First-principles data

| compound | space group | functional | result |
|---|---|---|---|
| ScMgNiRu | No. 216 | r2SCAN | ε1 at 633 nm -6.7; imaginary relative permittivity (2nk) at 633 nm 14 |
| Ti3V3Sb2 | No. 155 | r2SCAN | V/N 16 A^3/atom |
| Zr6C3ON2 | No. 12 | r2SCAN | elastic modulus c11 479 GPa; elastic modulus c12 112 GPa; elastic modulus c13 117 GPa; elastic modulus c22 460 GPa; elastic modulus c23 144 GPa; elastic modulus c33 441 GPa |
| Bi3CuO6 | No. 36 | r2SCAN | net magnetization 0.0 μB/atom |
| PbCu(CO3)2 | P-1 | r2SCAN | dNN(C–O) 1.26 angstrom; dNN(Cu–O) 1.95 angstrom; dNN(Pb–O) 2.57 angstrom |
| K6Na3AlSb4 | No. 194 | r2SCAN+rVV10 | rigidity modulus 12.2 GPa; modulus of elasticity 30.5 GPa; Poisson's ratio 0.25; density ρ 2.93 g cm⁻³; bulk modulus of elasticity 20.0 GPa; AU 0.08 |
| Rb4H2BrCl | No. 10 | r2SCAN+rVV10 | V/N 32 A^3/atom |
| Ba2RhPtBi4 | No. 38 | r2SCAN+rVV10 | interband imaginary permittivity ε″ at 0.5 eV 45; interband imaginary permittivity ε″ at 0.75 eV 31; interband imaginary permittivity ε″ at 1 eV 27; interband imaginary permittivity ε″ at 1.25 eV 23; interband imaginary permittivity ε″ at 1.5 eV 18; interband imaginary permittivity ε″ at 2 eV 14 |
| KNa3Au2Bi2 | No. 6 | r2SCAN+rVV10 | heat of formation -0.4 eV per atom |
| MgAg8Sn2 | No. 12 | r2SCAN | ρλ along the worst axis 15.9 ×10⁻¹⁶ Ω m² |
| Ca3Ir2Cu2Si4 | No. 71 | r2SCAN | dNN(Cu–Si) 2.35 angstrom; dNN(Ir–Si) 2.40 angstrom; dNN(Ca–Si) 3.08 angstrom; dNN(Ca–Cu) 3.10 angstrom |
| C15H16O2 | No. 4 | HSE06 | theoretical smallest direct band-gap energy Eg,dir 4.87 eV; bandgap calculated with spin–orbit coupling (SOC) 4.85 eV |